Task: estimate the DFT (r2SCAN) result for Nb2RuB2 (P4/mnc).
Answer: Nb 4d electron count per atom (filled states) 4.0, niobium 4d band centre (filled states only, Fermi level at zero) -3.48 eV, Ru 4d electron count per atom (filled states) 7.1, ruthenium 4d band centre (filled states only, Fermi level at zero) -3.39 eV, B 2p electron count per atom (filled states) 2.5 and boron 2p band centre (filled states only, Fermi level at zero) -4.09 eV

Q: What does DFT (r2SCAN) give for Pd7Cu (Fm-3m)?
A: The Pd 4d electron count per atom (filled states) is 9.3, the palladium 4d band centre (filled states only, Fermi level at zero) is -2.62 eV, the Cu 3d electron count per atom (filled states) is 9.8 and the copper 3d band centre (filled states only, Fermi level at zero) is -1.76 eV.

Q: What does DFT (r2SCAN) give for Ba2CuZn7 (P-4m2)?
A: The Ba 5p electron count per atom (filled states) is 6.0, the barium 5p band centre (filled states only, Fermi level at zero) is -13.60 eV, the Cu 3d electron count per atom (filled states) is 9.9, the copper 3d band centre (filled states only, Fermi level at zero) is -2.90 eV, the Zn 3d electron count per atom (filled states) is 10 and the zinc 3d band centre (filled states only, Fermi level at zero) is -7.35 eV.

Task: estimate the DFT (r2SCAN) result for Sc2RhAl (F-43m).
Answer: Sc 3d electron count per atom (filled states) 1.9, band center ε_3d − E_VBM of occupied Sc states -2.05 eV, Rh 4d electron count per atom (filled states) 8.3, band center ε_4d − E_VBM of occupied Rh states -2.74 eV, Al 3p electron count per atom (filled states) 2.6 and band center ε_3p − E_VBM of occupied Al states -2.57 eV

Q: What does DFT (r2SCAN) give for ScPt5 (C2/m)?
A: The Sc 3d electron count per atom (filled states) is 1.8, the scandium 3d band centre (filled states only, Fermi level at zero) is -3.06 eV, the Pt 5d electron count per atom (filled states) is 9.0 and the platinum 5d band centre (filled states only, Fermi level at zero) is -3.28 eV.

Q: What does r²SCAN+rVV10 give for CoRhSe4 (P2/m)?
A: The Co 3d electron count per atom (filled states) is 7.7, the cobalt 3d band centre (filled states only, Fermi level at zero) is -1.65 eV, the Rh 4d electron count per atom (filled states) is 7.9, the rhodium 4d band centre (filled states only, Fermi level at zero) is -2.62 eV, the Se 4p electron count per atom (filled states) is 4.2 and the selenium 4p band centre (filled states only, Fermi level at zero) is -3.39 eV.

Task: estimate the r²SCAN+rVV10 result for C5H13NO (P212121).
Answer: N 2p electron count per atom (filled states) 4.1 and band center ε_2p − E_VBM of occupied N states -3.80 eV

Q: What does DFT (r2SCAN) give for NaSnBrF2 (P21/m)?
A: The Sn 5s electron count per atom (filled states) is 1.8, the band center ε_5s − E_VBM of occupied Sn states is -3.98 eV, the Sn 5p electron count per atom (filled states) is 1.0, the band center ε_5p − E_VBM of occupied Sn states is -3.54 eV, the Br 4p electron count per atom (filled states) is 5.5 and the band center ε_4p − E_VBM of occupied Br states is -1.65 eV.

Q: What does DFT (r2SCAN) give for Sr2PtSi2 (C2/m)?
A: The Pt 5d electron count per atom (filled states) is 9.1, the platinum 5d band centre (filled states only, Fermi level at zero) is -3.86 eV, the Si 3p electron count per atom (filled states) is 3.4 and the silicon 3p band centre (filled states only, Fermi level at zero) is -2.43 eV.

Task: estimate the DFT (r2SCAN) result for Ca2AgZn3 (Cm).
Answer: Ag 4d electron count per atom (filled states) 9.9, silver 4d band centre (filled states only, Fermi level at zero) -5.13 eV, Zn 3d electron count per atom (filled states) 10 and zinc 3d band centre (filled states only, Fermi level at zero) -7.35 eV

Task: estimate the DFT (r2SCAN) result for Au2Zn8Sn (C2/m).
Answer: Au 5d electron count per atom (filled states) 9.8, gold 5d band centre (filled states only, Fermi level at zero) -5.18 eV, Zn 3d electron count per atom (filled states) 10, zinc 3d band centre (filled states only, Fermi level at zero) -7.67 eV, Sn 5s electron count per atom (filled states) 1.9 and tin 5s band centre (filled states only, Fermi level at zero) -7.01 eV

Q: What does r²SCAN+rVV10 give for Cs3Pr3NpS8 (R-3m)?
A: The S 3p electron count per atom (filled states) is 4.8 and the band center ε_3p − E_VBM of occupied S states is -1.67 eV.